Computed values

Compound; Space group; Theory; Remark; Result
AgBeAs; P6_3/mmc; r²SCAN; -; directionally averaged hole effective mass (harmonic mean) 0.360 m_e
Rb3BiSe4; I-43m; r²SCAN; -; directionally averaged hole effective mass (harmonic mean) 1.704 m_e
Zn3MoO6; R-3; PBEsol; -; directionally averaged hole effective mass (harmonic mean) 2.571 m_e
BeHg2Zn2Te5; R3m; PBEsol; -; directionally averaged hole effective mass (harmonic mean) 0.095 m_e
Ca2ScTaO6; P4/mmm; PBEsol; doubtful; directionally averaged hole effective mass (harmonic mean) 0.756 m_e
Mg3Cd2HgS6; P3m1; r2SCAN+rVV10; -; directionally averaged hole effective mass (harmonic mean) 0.502 m_e
Ba2PdPtH8; C2/m; PBEsol; -; "directionally averaged hole effective mass (harmonic mean) 0.544 m_e; modulus of rigidity (Hill average) 13.86 GPa; modulus of elasticity (Hill average) 36.85 GPa; Poisson's ratio from the Hill-averaged bulk and shear moduli 0.330; speed of sound (longitudinal, polycrystalline) 3.028 km s⁻¹"
CdHg2Zn3S6; P3m1; PBEsol+U; -; directionally averaged hole effective mass (harmonic mean) 0.225 m_e
K2CaTa2O7; I4/mmm; r²SCAN; doubtful; directionally averaged hole effective mass (harmonic mean) 2.018 m_e
SrMg5As4; P-3m1; r²SCAN; -; "directionally averaged hole effective mass (harmonic mean) 0.270 m_e; modulus of rigidity (Hill average) 30.62 GPa; modulus of elasticity (Hill average) 77.68 GPa; single-crystal elastic constant C11 103.4 GPa; single-crystal elastic constant C12 45.23 GPa"
Mg2Zn4Se4STe; P1; HSE06; -; "directionally averaged hole effective mass (harmonic mean) 0.378 m_e; modulus of rigidity (Hill average) 23.26 GPa; modulus of elasticity (Hill average) 61.30 GPa; largest normal-mode wavenumber at the simulation cell's Brillouin-zone center 332.3 cm-1; enthalpy of mixing ΔH_mix from the P3 end members Mg2Zn4S5Te and Mg2Zn4Se5Te -1.664 meV/atom; Poisson's ratio from the Hill-averaged bulk and shear moduli 0.318"
CdZn3SeTe3; Pmm2; r²SCAN; -; directionally averaged hole effective mass (harmonic mean) 0.243 m_e
NaTlCu2Te2; P-3m1; LDA; -; directionally averaged hole effective mass (harmonic mean) 0.149 m_e
BeCd3STe3; R3m; PBEsol; -; "directionally averaged hole effective mass (harmonic mean) 0.185 m_e; modulus of rigidity (Hill average) 17.69 GPa; modulus of elasticity (Hill average) 47.25 GPa; single-crystal elastic constant C11 71.92 GPa; single-crystal elastic constant C12 32.96 GPa"
MgZn7SSe7; P3m1; PBEsol+U; -; directionally averaged hole effective mass (harmonic mean) 0.372 m_e
In3GaAl2P6; P3m1; TASK; -; directionally averaged hole effective mass (harmonic mean) 0.381 m_e
RbNaZn2P2; P4mm; r2SCAN+D4; -; directionally averaged hole effective mass (harmonic mean) 0.493 m_e
InGa2AlSb4; I-4; LDA; -; directionally averaged hole effective mass (harmonic mean) 0.055 m_e
ordered In0.5Ga0.5F3; R-3; r²SCAN; doubtful; directionally averaged hole effective mass (harmonic mean) 3.190 m_e
ordered Mg0.75Zn0.25Se; R-3m; r²SCAN; -; directionally averaged hole effective mass (harmonic mean) 0.612 m_e
Cs2SiCl6; Fm-3m; r²SCAN; doubtful; directionally averaged hole effective mass (harmonic mean) 2.340 m_e
Y2MoO6; I-42m; TM; doubtful; directionally averaged hole effective mass (harmonic mean) 2.279 m_e
Ca6SnO8; Fm-3m; r²SCAN; -; directionally averaged hole effective mass (harmonic mean) 1.162 m_e
Pb2Hg2Zn3Te7; R3m; LDA; -; directionally averaged hole effective mass (harmonic mean) 0.504 m_e